DFT results

[HSE06 ΔSCF on r2SCAN geometries] corundum (alumina), nearest-neighbor C_O–F_O pair, charge -3, atom: F with 2 Al at 1.78 to 1.89 Å and 2 O at 2.26 to 2.28 Å, part of the defect (remark: such values missed their lab check, which had only other elements): F 1s core-level shift with respect to F_O in the +1 charge state = -4.29 eV